First-principles data

DFT-PBEsol run on orthorhombic PbTi2SnO6 in No. 38 finished: hole effective mass (harmonic mean over directions) = 0.525 mₑ, arithmetic mean of the Voigt and Reuss shear moduli = 40.53 GPa, aggregate Young's modulus Y (VRH) = 102.2 GPa, ν (Hill average) = 0.261, vL (polycrystal) = 4.365 km/s
HISS run on orthorhombic CuGaSTe in No. 24 finished: hole effective mass (harmonic mean over directions) = 0.300 mₑ, arithmetic mean of the Voigt and Reuss shear moduli = 32.45 GPa, aggregate Young's modulus Y (VRH) = 83.44 GPa, ν (Hill average) = 0.286, vL (polycrystal) = 4.500 km/s, transverse elastic wave velocity in the polycrystal = 2.465 km/s
DFT-PBEsol run on tetragonal AgAuAl2Se4 in No. 82 finished: hole effective mass (harmonic mean over directions) = 0.220 mₑ, max. Γ phonon freq. (computed cell) = 347.3 cm-1
DFT-PBEsol run on monoclinic Cd2Si2PSb3 in No. 5 finished: hole effective mass (harmonic mean over directions) = 0.089 mₑ, arithmetic mean of the Voigt and Reuss shear moduli = 26.63 GPa, aggregate Young's modulus Y (VRH) = 69.15 GPa, max. Γ phonon freq. (computed cell) = 428.5 cm-1, ν (Hill average) = 0.298, vL (polycrystal) = 4.236 km/s
v2-sregTM run on rhombohedral Al5PAsSb3 in No. 160 finished: hole effective mass (harmonic mean over directions) = 0.253 mₑ
DFT (r2SCAN) run on cubic TiAuAl in No. 216 (remark: doubtful: two programs disagree under PBEsol) finished: hole effective mass (harmonic mean over directions) = 1.625 mₑ
DFT-PBEsol run on orthorhombic Mg2Cd5Te7 in No. 44 finished: hole effective mass (harmonic mean over directions) = 0.261 mₑ, arithmetic mean of the Voigt and Reuss shear moduli = 13.27 GPa, aggregate Young's modulus Y (VRH) = 35.82 GPa, ν (Hill average) = 0.349, vL (polycrystal) = 3.303 km/s, transverse elastic wave velocity in the polycrystal = 1.589 km/s
SG4 run on orthorhombic Ba6ZrTe3Se5 in No. 42 finished: hole effective mass (harmonic mean over directions) = 0.516 mₑ
DFT-PBEsol run on tetragonal ordered AlAs0.8Sb0.2 in No. 119 (remark: doubtful) finished: hole effective mass (harmonic mean over directions) = 0.235 mₑ
SCAN+rVV10 run on tetragonal ordered CdS0.4Te0.6 in No. 119 finished: hole effective mass (harmonic mean over directions) = 0.223 mₑ
DFT (LDA) run on monoclinic BaGaTaO5 in No. 15 finished: hole effective mass (harmonic mean over directions) = 2.713 mₑ
SCAN run on Li2Mg2SbP in P4mm (remark: doubtful) finished: hole effective mass (harmonic mean over directions) = 0.363 mₑ
rMS-RPBEl run on YAgSSe in Cmm2 finished: hole effective mass (harmonic mean over directions) = 0.613 mₑ, ΔE relative to P21 = 1.43 meV per atom
DFT (LDA) run on tetragonal YInO2S in No. 99 (remark: doubtful) finished: hole effective mass (harmonic mean over directions) = 0.665 mₑ
r2SCAN+D4 run on rhombohedral BeCd3TeS3 in No. 160 (remark: doubtful) finished: hole effective mass (harmonic mean over directions) = 0.494 mₑ
DFT (r2SCAN) run on Cd2Be2SSe3 in Amm2 finished: hole effective mass (harmonic mean over directions) = 0.367 mₑ